Computed values

According to DFT-PBE, alpha-Si3N4 in P31c (+1% biaxial strain in the (0001) plane) has a me* of 0.72 m_e. Experiment gives Si3N4 (amorphous) an electron mass of 0.5 m_e (film, approximate value).

According to PBE+D3(BJ), monoclinic Mo4Te3S5 in Cm ((100)-plane biaxial strain: -0.5%) has a me* of 0.58 m_e.

According to DFT-PBE, rhombohedral Zn2SnGeO6 in R3 ((0001)-plane biaxial strain: +2.25%) has a me* of 0.17 m_e.

At the DFT-PBEsol level, rhombohedral MgCdSn2O6 in R3 ((10-10)-plane biaxial strain: -0.75%) shows a me* of 0.23 m_e.

According to DFT-PBEsol, tetragonal Ag2ZnSiSe4 in I-4 (+2% uniaxial deformation along [100]) has a me* of 0.08 m_e.

According to DFT (LDA), InB2N2P in Cm (remark: doubtful) has a me* of 0.40 m_e.

At the r2SCAN+rVV10 level, monoclinic AgP2SbSe6 in C2 shows a me* of 0.64 m_e.

According to DFT-PBE, ScGe2TaO6 in Fm-3m has a me* of 0.29 m_e.

According to DFT-PBEsol, MgCd4Se2Te3 in I-4m2 (-1.5% uniaxial strain along [110]) has a me* of 0.07 m_e.

According to DFT-PBE, hexagonal CdS has a me* of 0.12 m_e. Experimentally, it has an electron mass of 0.21 m_e (wurtzite, 300 K).

At the DFT (LDA) level, hexagonal BaCl2 (-1.5% uniaxial deformation along [11-20]) shows a me* of 0.56 m_e.

According to DFT (LDA), rhombohedral Pb5Zr3Ti2O15 in R3m ((0001)-plane biaxial strain: +2.4%) has a me* of 0.71 m_e.